Calculated properties

Calculations on 4H-SrMnO₃ (+2.4% [1-100] uniaxial strain) with DFT-PBEsol (remark: not the ground state) yield a largest spin moment on one atom of 2.643 μB, an energy relative to the unstrained cell of 3.942 meV/atom and a uniaxial stress, positive in tension of 4.637 GPa. Measurements on unstrained SrMnO3 (cubic perovskite, Pm-3m) find an ordered moment of 2.6 μB (for Mn).

Calculations on GaN (+1.5% [11-20] uniaxial strain) with vdW-DF-cx yield a lowest optical phonon at the zone centre (negative if imaginary) of 133.8 cm⁻¹.

With DFT-PBEsol, we obtain for HfGeSi2O8 (Cmm2) a formation energy of -2.65 eV per atom.

Calculations on RbNaLi₂O₂ (Pmn2₁) with DFT (r2SCAN) yield an electron effective mass of 0.49 electron masses.

Calculations on MnCdCu₄Si₂Se₈ (Pm) with PET-OMat-S+D3(BJ) (machine-learned potential) yield a formation energy of -0.32 eV per atom.

Calculations on VAl₂ (P6/mmm) with DFT (LDA) yield a density of states within about 0.2 eV of the Fermi level of 0.888 states/eV per atom and a mean Fermi velocity of 2.513 10⁵ m/s.

With DFT-PBE, we obtain for TiTaB2 (R-3m) a volume of 11.9 Å³ per atom.

With SevenNet-0 (machine-learned potential), we obtain for Ba2TiSnO6 (P4/mmm) (-1.2% uniaxial strain along [001]) an energy relative to the unstrained cell of 1.387 meV/atom and a uniaxial stress, positive in tension of -2.697 GPa.